the aqueous cleavage of the Si-O bond of Si(OH)3-OSiH3 (a cluster model of SiO2) by HF2⁻, 3 further explicit waters, etchant at 1 mol/L, associative path
functional: PBE0-D3(BJ)/SMD//B3LYP-D4
remark: this method missed its lab check; the change with temperature is unreliable
base-10 logarithm of the per-bond Eyring rate in s⁻¹ at 80 °C and an etchant concentration of 1 mol L⁻¹: 4.1

MgCp2 adsorbed on bare α-Al2O3(0001), coverage 0.73 per nm², intact
functional: ωB97M-V//r²SCAN+rVV10
remark: not checked against measurements; partly dissociated, with a bond stretched by over 18%
ΔE_ads (negative means binding): -3.56 eV